Calculations on triclinic Nb9Te8 (space group P1, No. 1) with r²SCAN yield a DOS at the Fermi level (SOC included) of 0.50 per eV per atom.
With r2SCAN+rVV10, we obtain for rhombohedral In3Te2 (space group R-3m, No. 166) a DOS at the Fermi level (SOC included) of 0.33 per eV per atom.
With r²SCAN, we obtain for tetragonal Li2AuSn2 (space group I41/amd, No. 141) a DOS at the Fermi level (SOC included) of 0.27 per eV per atom.
Calculations on tetragonal Ti3Ru2Pt (space group P4/mmm, No. 123) with r²SCAN yield a DOS at the Fermi level (SOC included) of 0.79 per eV per atom and a spin-orbit-corrected cohesive energy E_coh of 6.04 eV per atom.
Calculations on tetragonal Mg3Ag2Sn (space group P4/mmm, No. 123) with r²SCAN yield a DOS at the Fermi level (SOC included) of 0.31 per eV per atom.
With r²SCAN, we obtain for monoclinic Au4In2Si (space group P21/m, No. 11) a DOS at the Fermi level (SOC included) of 0.31 per eV per atom.
Calculations on tetragonal La2Y2CSb2 (space group I4/mmm, No. 139) with r2SCAN+rVV10 yield a DOS at the Fermi level (SOC included) of 0.82 per eV per atom.
With r²SCAN, we obtain for tetragonal Ca2Pt3Al4Si (space group P-4m2, No. 115) a DOS at the Fermi level (SOC included) of 0.41 per eV per atom and a spin-orbit-corrected cohesive energy E_coh of 4.76 eV per atom.
Calculations on orthorhombic Mn2Au3Al (space group Cmmm, No. 65) with r²SCAN yield a DOS at the Fermi level (SOC included) of 0.33 per eV per atom.
With r²SCAN, we obtain for orthorhombic CaAu5Ga2 (space group Immm, No. 71) a DOS at the Fermi level (SOC included) of 0.36 per eV per atom.
Calculations on orthorhombic Ta3PtN (space group Cmcm, No. 63) with r²SCAN yield a DOS at the Fermi level (SOC included) of 0.54 per eV per atom and a spin-orbit-corrected cohesive energy E_coh of 7.34 eV per atom.
Calculations on tetragonal Ca2Ir4Ga3Sn (space group P-4m2, No. 115) with r²SCAN yield a DOS at the Fermi level (SOC included) of 0.41 per eV per atom.
Calculations on monoclinic Rh4PdPt3 (space group C2/m, No. 12) with r²SCAN yield a DOS at the Fermi level (SOC included) of 1.65 per eV per atom.
Calculations on tetragonal MgHfCo2 (space group P4/mmm, No. 123) with r²SCAN yield a DOS at the Fermi level (SOC included) of 0.26 per eV per atom and a spin-orbit-corrected cohesive energy E_coh of 4.36 eV per atom.
With r²SCAN, we obtain for hexagonal Zr3IrPt2Zn3 (space group P-62m, No. 189) a DOS at the Fermi level (SOC included) of 0.61 per eV per atom and a spin-orbit-corrected cohesive energy E_coh of 5.02 eV per atom.
With r²SCAN, we obtain for cubic VCrMnIr (space group F-43m, No. 216) a DOS at the Fermi level (SOC included) of 0.62 per eV per atom and a spin-orbit-corrected cohesive energy E_coh of 4.77 eV per atom.
Calculations on Ca8IrAu2 (space group Cm) with r²SCAN yield a DOS at the Fermi level (SOC included) of 0.54 per eV per atom.
Calculations on monoclinic Am2O2I (space group C2/m, No. 12) with r²SCAN yield a DOS at the Fermi level (SOC included) of 0.94 per eV per atom.
With r²SCAN, we obtain for Y5Pt3 (space group P63/mcm) a DOS at the Fermi level (SOC included) of 0.92 per eV per atom and a spin-orbit-corrected cohesive energy E_coh of 5.52 eV per atom.
Calculations on rhombohedral BaIrSb2 (space group R-3m, No. 166) with r2SCAN+rVV10 yield a DOS at the Fermi level (SOC included) of 0.34 per eV per atom.
Calculations on monoclinic Hf2AlSn (space group P21/m, No. 11) with r²SCAN yield a DOS at the Fermi level (SOC included) of 0.45 per eV per atom.
With r²SCAN, we obtain for tetragonal Y5Au4Zn (space group P4/mmm, No. 123) a DOS at the Fermi level (SOC included) of 0.55 per eV per atom.
Calculations on monoclinic La2Pd6Sb (space group C2/m, No. 12) with r²SCAN yield a DOS at the Fermi level (SOC included) of 0.75 per eV per atom.
Calculations on tetragonal BaAgInSn2 (space group I-4m2, No. 119) with r²SCAN yield a DOS at the Fermi level (SOC included) of 0.20 per eV per atom.
With r²SCAN, we obtain for monoclinic BiVSe2 (space group C2, No. 5) a DOS at the Fermi level (SOC included) of 0.22 per eV per atom.
Calculations on monoclinic MnPd2Te3 (space group C2/m, No. 12) with r²SCAN yield a DOS at the Fermi level (SOC included) of 0.59 per eV per atom.
Calculations on tetragonal PuOs2Si2 (space group I4/mmm, No. 139) with r²SCAN yield a DOS at the Fermi level (SOC included) of 0.75 per eV per atom.
With r2SCAN+rVV10, we obtain for Th6Si2PTe3 (space group C2/m) a DOS at the Fermi level (SOC included) of 0.55 per eV per atom.
Calculations on Am2TiO3 (space group Immm) with r2SCAN+U yield a DOS at the Fermi level (SOC included) of 0.45 per eV per atom.
With r²SCAN, we obtain for tetragonal SrIn2Sn2 (space group I4/mmm, No. 139) a DOS at the Fermi level (SOC included) of 0.45 per eV per atom.
Calculations on MgSn4Se5 (space group R-3m) with r2SCAN+rVV10 yield a DOS at the Fermi level (SOC included) of 0.019 per eV per atom.
With r2SCAN+rVV10, we obtain for tetragonal Ca6Sb3O2 (space group I4/mmm, No. 139) a DOS at the Fermi level (SOC included) of 0.39 per eV per atom.